DFT results

HSE06 gives PrCoGe3 [I4mm] a calculated bandgap energy of 0.0 eV.

r2SCAN predicts that lead at the molybdenum position (next to 3 Mo, 1 Ti and 12 V) in TiV$_8$Mo$_3$ [#156] (1/9 substitution) has a substitution energy of 1.3 eV.

PBEsol predicts that the (100) Cs$_4$RuO$_4$ surface [#87] (4.3 Å thick layer) (remark: not the ground state) has a net magnetization of 0.2 μB per atom.

r2SCAN gives GaAl4AsSb4 [R3m] a ΔE$_f$ of -0.3 eV/atom.

PBEsol+SOC gives a neutral vacancy on the antimony sublattice (site 2 of 2) in B$_4$PAsSb$_2$ [#160] (32 atoms/cell) (remark: doubtful: the moment doesn't fit the electron count, so bands are partly filled on this k-mesh) a total spin magnetic moment of the cell of 0.713 μ_B, a largest on-site spin moment of 0.224 μ_B and a maximum absolute site-resolved orbital moment m$_{orb}$ of 0.000 μ_B.

rev-vdW-DF2 predicts that copper at the platinum position in Y$_4$PtAl$_3$ [#25] (1/4 substitution) has an electronic DOS in a window of about ±0.4 eV centered on the Fermi energy of 0.903 states/eV per atom.

PBEsol gives a neutral vacancy on the platinum sublattice in Fe$_4$Co$_3$PtNi$_2$ [#38] (50 atoms/cell) a mean outward relaxation of the nearest neighbours around the defect of -0.085 Å and a maximum atomic displacement in the host lattice of 0.144 Å.

r2SCAN gives the (110) FeCo$_2$Pt$_3$Ni$_2$ surface [#99] (7.6 Å thick layer) a work function Φ of 5.0 eV.

optB88-vdW predicts that the (100) YPd$_2$Ge$_2$ surface [#139] (4.2 Å thick layer) (remark: doubtful: it includes the strain energy of another functional's geometry) has a γ$_{surf}$ of 1.3 J m-2.

LDA gives the (11-20) Ti$_4$InC$_2$P surface [#187] (6.2 Å thick layer) an electronic DOS in a window of about ±0.2 eV centered on the Fermi energy of 0.664 states/eV per atom.

SevenNet-l3i5 (machine-learned potential) predicts that Ag$_8$Sn [#139] has a B$_0$ of 83 GPa.

PBEsol gives Ba$_2$Ga$_3$Ge [#191] an electronic DOS in a window of about ±0.4 eV centered on the Fermi energy of 0.509 states/eV per atom, a G$_{VRH}$ of 34.84 GPa, a Hill-averaged Young's modulus of 82.65 GPa, a stiffness matrix element C11 of 100.3 GPa, a stiffness matrix element C12 of 22.62 GPa and a stiffness matrix element C13 of 19.35 GPa.

HSEsol gives the (001) Mg$_3$Zr$_4$ surface [#139] (16.9 Å thick layer) a calculated bandgap energy of 0.0 eV.

r²SCAN+rVV10 predicts that tellurium at the aluminum position in cubic double perovskite Sr$_2$AlNbO$_6$ (1/4 substitution) has a calculated largest eigenvalue gap in the neighborhood of the Fermi level of 2.231 eV and a calculated E$_{gap}$ (HOMO-LUMO) of 0.000 eV.

r2SCAN gives the (100) surface of YCu4As2 [P42/mnm] (11.0 Å film) an average nearest-neighbor distance of 2.500 Å, a film thickness (nucleus to nucleus) of 10.46 Å and a shortest interatomic distance d$_{min}$ of 2.389 Å.

PBEsol+D3(BJ) predicts that MgCd2STe2 [Cm] (remark: doubtful) has a reciprocal of the direction-averaged inverse hole effective mass of 0.268 m_e.

rMS-RPBEl gives MgSn$_7$O$_8$ [#38] a calculated lowest direct bandgap of 1.869 eV.

PBEsol predicts that the (001) Y$_4$CoPd surface [#15] (5.1 Å thick layer) has an electronic DOS in a window of about ±0.2 eV centered on the Fermi energy of 0.923 states/eV per atom.

r²SCAN+D4+SOC predicts that a two-dimensional crystal of In$_6$Ga$_2$TeSe$_7$ [#8] (2 monolayers) (remark: doubtful) has an electron affinity χ of 4.2 eV.

r2SCAN gives silicon at the indium position in ordered Sc$_{0.75}$In$_{0.25}$N [#139] (1/4 substitution) (remark: doubtful) a substitution energy of 0.1 eV.

MACE-MPA-0 (machine-learned potential) predicts that MnCo$_4$Al$_5$ [#123] has a ΔE$_f$ of -0.5 eV/atom.

WC predicts that Ni substituting for Pt in LaPtPdIn [P-6m2] (1 in 8) has an electronic DOS in a window of about ±0.4 eV centered on the Fermi energy of 0.499 states/eV per atom.

r2SCAN predicts that the (100) surface of Ta4Pt [I4/m] (7.1 Å film) has an average nearest-neighbor distance of 2.709 Å, a film thickness (nucleus to nucleus) of 6.123 Å and a shortest interatomic distance d$_{min}$ of 2.683 Å.

r2SCAN gives Rh$_3$Ga$_4$ [#166] a unit-cell parameter a of 4.204 Å and a lattice parameter c of 20.30 Å.

PBEsol gives a (101) slab of TiHg (thickness ≈ 14 Å, Ag substituted for the outermost Hg) (remark: doubtful) a work function Φ of 4.3 eV.

SG4 predicts that ZnCdHg$_3$S$_2$Te$_3$ [#6] has a ΔE$_f$ of -0.2 eV/atom.

r2SCAN gives FeCo6Ga5 [Cmmm] (remark: doubtful: it includes the strain energy of another functional's geometry) a ΔE$_f$ of -0.2 eV/atom.

optB86b-vdW predicts that a neutral Ge-on-Pd antisite (next to 4 Ge, 4 Ni, 4 Pd and 1 Si) in Pd2Ni2GeSi [P4mm] (24-atom cell) has an electronic DOS in a window of about ±0.4 eV centered on the Fermi energy of 0.357 states/eV per atom.

r²SCAN+D3(BJ) gives ZrSnSSe$_3$ [#6] an average electron effective mass of 0.82 m_e.

PBEsol gives ZrTi3Co4Ge4 [Cm] a ΔE$_f$ of -0.6 eV/atom.

r2SCAN gives the (110) surface of Hf4MoPd3 [P4/mmm] (9.2 Å film) an average nearest-neighbor distance of 2.724 Å, a film thickness (nucleus to nucleus) of 7.167 Å and a shortest interatomic distance d$_{min}$ of 2.645 Å.

PBEsol gives the (010) Ga$_4$NP$_2$As surface [#8] (9.3 Å thick layer) an electron affinity χ of 4.3 eV.